Simulation summary

Q: What does harmonic transition-state theory on RPBE//rev-vdW-DF2 give for the elementary step (CH<sub>3</sub>)<sub>3</sub>CNH* + * → (CH<sub>3</sub>)<sub>3</sub>CN* + H* on Mo<sub>5</sub>Si<sub>3</sub>(110) with Si termination?
A: The log₁₀ of the forward rate constant k<sub>f</sub> (s⁻¹) at 200 °C is 0.1, the log₁₀ of the forward rate constant k<sub>f</sub> (s⁻¹) at 300 °C is 2.4, the log₁₀ of the forward rate constant k<sub>f</sub> (s⁻¹) at 400 °C is 4.0 and the log10(k<sub>rev</sub>/s⁻¹) at 300 °C, per site at unit coverages is 0.6.

Q: What does harmonic transition-state theory on RPBE//rev-vdW-DF2 give for the bond-breaking step that turns adsorbed SiClI into adsorbed SiI plus chlorine adatom on Ni/Si-terminated NiSi(111) (remark: the surface itself rearranges; a bond is so stretched that an adsorbate may be little more than its pieces; no saddle, as the path falls straight to the products; further bonds break past the saddle)?
A: The log₁₀ of the forward rate constant k<sub>f</sub> (s⁻¹) at 200 °C is 9.6, the log₁₀ of the forward rate constant k<sub>f</sub> (s⁻¹) at 300 °C is 10.0 and the log₁₀ of the forward rate constant k<sub>f</sub> (s⁻¹) at 400 °C is 10.4.

Q: What does harmonic transition-state theory on optB88-vdW//rev-vdW-DF2 give for CH<sub>3</sub>C* decomposition to CH<sub>2</sub>C* + H* on the Si termination of C49-TiSi<sub>2</sub>(021) in the a < c < b cell setting (remark: the same calculation in rev-vdW-DF2 missed its lab check on barriers)?
A: The log₁₀ of the forward rate constant k<sub>f</sub> (s⁻¹) at 200 °C is 1.6, the log₁₀ of the forward rate constant k<sub>f</sub> (s⁻¹) at 300 °C is 3.4, the log₁₀ of the forward rate constant k<sub>f</sub> (s⁻¹) at 400 °C is 4.7 and the log10(k<sub>rev</sub>/s⁻¹) at 300 °C, per site at unit coverages is 6.4.

Q: What does harmonic transition-state theory on rev-vdW-DF2 give for the bond-breaking step that turns adsorbed COH into adsorbed CO plus hydrogen adatom on Al/Ni-terminated NiAl(110) (remark: this method missed its lab check on barriers)?
A: The log₁₀ of the forward rate constant k<sub>f</sub> (s⁻¹) at 200 °C is 4.0, the log₁₀ of the forward rate constant k<sub>f</sub> (s⁻¹) at 300 °C is 5.5, the log₁₀ of the forward rate constant k<sub>f</sub> (s⁻¹) at 400 °C is 6.6 and the log10(k<sub>rev</sub>/s⁻¹) at 300 °C, per site at unit coverages is -5.2.

Q: What does harmonic transition-state theory on rev-vdW-DF2 give for the reaction SiH3OCH(CH2N(CH3)2)(CH3)* → dmap* + SiH3* on Ni-terminated δ-Ni2Si(100) (axes b < a < c) (dmap: 1-dimethylamino-2-propoxide) (remark: this method missed its lab check on barriers; it probably has a faster way to split)?
A: The log₁₀ of the forward rate constant k<sub>f</sub> (s⁻¹) at 200 °C is -2.9, the log₁₀ of the forward rate constant k<sub>f</sub> (s⁻¹) at 300 °C is -0.2, the log₁₀ of the forward rate constant k<sub>f</sub> (s⁻¹) at 400 °C is 1.7, the log10(k<sub>rev</sub>/s⁻¹) at 300 °C, per site at unit coverages is 0.0 and the common logarithm of the reaction probability per molecule striking the surface from the gas at 300 °C is 0.0.

Task: estimate the harmonic transition-state theory on r2SCAN+rVV10//rev-vdW-DF2 result for the dissociation of adsorbed W(CO)<sub>3</sub> into adsorbed W(CO)<sub>2</sub> and CO on the Si-terminated (112) surface of tetragonal WSi<sub>2</sub> (remark: the same calculation in rev-vdW-DF2 missed its lab check on barriers).
Answer: log₁₀ of the forward rate constant k<sub>f</sub> (s⁻¹) at 200 °C 4.1, log₁₀ of the forward rate constant k<sub>f</sub> (s⁻¹) at 300 °C 5.6, log₁₀ of the forward rate constant k<sub>f</sub> (s⁻¹) at 400 °C 6.6 and log10(k<sub>rev</sub>/s⁻¹) at 300 °C, per site at unit coverages 10.1

Task: estimate the harmonic transition-state theory on rev-vdW-DF2 result for the bimolecular surface reaction of Zn(C<sub>2</sub>H<sub>5</sub>)<sub>2</sub>F and MoO<sub>2</sub>F adsorbates to MoO<sub>2</sub>(C<sub>2</sub>H<sub>5</sub>)F and Zn(C<sub>2</sub>H<sub>5</sub>)F adsorbates on the (110) face of molybdenum (remark: this method missed its lab check on barriers; a bond is so stretched that an adsorbate may be little more than its pieces; the barrier may be far too high, as the path may not begin at the reactant's lowest pose; only an estimate, as no saddle converged).
Answer: log10(k<sub>f</sub>/s⁻¹) at 200 °C, per site at unit coverages 0.5, log10(k<sub>f</sub>/s⁻¹) at 300 °C, per site at unit coverages 2.7 and log10(k<sub>f</sub>/s⁻¹) at 400 °C, per site at unit coverages 4.3

Task: estimate the harmonic transition-state theory on r2SCAN+rVV10//rev-vdW-DF2 result for cyclo[CCCH<sub>2</sub>CH<sub>2</sub>CCHCH<sub>2</sub>CH]* → cyclo[CCCH<sub>2</sub>CH<sub>2</sub>CCCH<sub>2</sub>CH]* + H* on Rh(211) (remark: the same calculation in rev-vdW-DF2 missed its lab check on barriers; the slab's lower magnetic state isn't used).
Answer: log₁₀ of the forward rate constant k<sub>f</sub> (s⁻¹) at 200 °C 11.2, log₁₀ of the forward rate constant k<sub>f</sub> (s⁻¹) at 300 °C 11.5, log₁₀ of the forward rate constant k<sub>f</sub> (s⁻¹) at 400 °C 11.8 and log10(k<sub>rev</sub>/s⁻¹) at 300 °C, per site at unit coverages 4.0